DFT results

formula; symmetry; system; functional; remark; result
Hf₃Mn₅Zn₂ intermetallic; Amm2, #38; -; DFT (PBEsol); doubtful; volume 14.1 Å3/atom
WTiSiC₃; P3m1, #156; -; PET-OMat-S (machine-learned potential); -; volume 12.3 Å3/atom
Ag₂AsOF₅; Imm2, #44; -2% biaxial strain in the (001) plane; DFT (r2SCAN); -; "strong-absorption onset (α = 10 μm⁻¹) 5.766 eV; reflectivity at 589 nm 5.626 %; refractive index n (λ = 589 nm) 1.621; optical constant k at λ = 589 nm 0.028; refractive index n (λ = 193 nm) 1.761; optical constant k at λ = 193 nm 0.241"
MgZrCo₂ intermetallic; Fm-3m, #225; -; EAM (force field); without LO-TO splitting; highest optical phonon frequency at Γ 354 cm⁻¹
Nb₂Co₃Al₃ intermetallic; P4mm, #99; +1.5% uniaxial strain along [110]; PET-MAD-S 1.6 (machine-learned potential); -; volume 13.7 Å3/atom
Sr₃MoO₆ (strontium molybdenum oxide); C2/m, #12; -; B3LYP; -; theoretical VBM–CBM gap 4.03 eV
CdPb₃Se₂Te₂; R3m, #160; -; DFT (r2SCAN); doubtful; electron effective mass 0.21 mₑ
MnPt₃O₈ (manganese platinum oxide); R-3m, #166; -; LDA+U; -; largest local spin magnetic moment μ_spin 3.259 μB
PbSbAsO₆; P312, #149; -; MACE-MPA-0 (machine-learned potential); -; "C44 35.90 GPa; polycrystalline Poisson's ratio ν (Hill average) 0.294; polycrystalline longitudinal sound velocity 5.007 km/s; vt (polycrystal) 2.703 km/s; Debye temperature from elastic constants 370.3 K"
C₂N₄O₄Te₃; C2/c, #15; -; DFT (r2SCAN); doubtful: it includes the strain energy of another functional's geometry; heat of formation 0.41 eV per atom
La₂Ir₃CuAl₄ intermetallic; P-4m2, #115; -; hybrid DFT (HSE06); -; volume 18.8 Å3/atom
CdBAsO₅; P3₁21, #152; -; hybrid DFT (HSE06); -; heat of formation -1.66 eV per atom